Simulation summary

Ge2BiInSe5 (space group Cm) by GGA-PBEsol => average In-site bond length (6 nearest neighbors) 2.788 Å
AgCu8 (space group I4/mmm), +0.8% biaxial strain in the (001) plane by GGA-PBEsol => elastic strain energy 0.215 meV per atom, mean in-plane stress (negative in compression) 0.755 GPa
BaTa2As2O11 (space group R-3m, rhombohedral) by r2SCAN+D3(BJ) (remark: doubtful) => orientationally averaged effective hole mass (harmonic average) 1.567 m_0
NaLiGeF6 (space group P312, trigonal) by r2SCAN meta-GGA => ρ_calc 3.380 g/cc, avg. NN distance r_NN 1.883 Å, lattice constant a 5.032 Å, c lattice constant 4.851 Å, average Na-site bond length (6 nearest neighbors) 2.311 Å
Mg2SSe (space group I-42d, tetragonal) by GGA-PBEsol => structural energy difference relative to the R-3m form 55.25 meV per atom
AlPO4 (aluminum phosphate) (space group I-4, tetragonal) by GGA-PBEsol (remark: without LO-TO splitting) => highest phonon wavenumber at q = 0 (without LO–TO splitting) 1093 cm⁻¹
ZrNiCdAl (space group P-6m2, hexagonal) by HSE06 hybrid DFT (remark: doubtful: it includes the strain energy of another functional's geometry) => formation energy from the elements -0.26 eV per atom
CaMgCdSb2 (space group Cm, monoclinic) by GGA-PBEsol => bulk elastic modulus 44 GPa
AgAlIn2 (space group Amm2, orthorhombic) by HSEsol (remark: doubtful: the k-mesh, or the interpolation on it, may be too coarse) => mean density of states in a window of roughly ±0.2 eV centred on E_F 0.343 states/eV per atom, average electron speed at the Fermi level 11.57 10⁵ m/s
Y5In (space group P4/mmm, tetragonal) by r2SCAN meta-GGA => C33 54.22 GPa, C44 37.61 GPa, VRH Poisson's ratio 0.287, isotropic aggregate V_P 3.819 km/s, transverse elastic wave velocity in the polycrystal 2.087 km/s, θ_D from elastic constants 220.0 K
Zn4S2SeTe (space group I-42m, tetragonal) by Stillinger-Weber (force field) => volume per atom 22.8 Å³/atom
CrCoGe (space group P63/mmc, hexagonal) by HSE06 hybrid DFT => net magnetization 1.38 μB per atom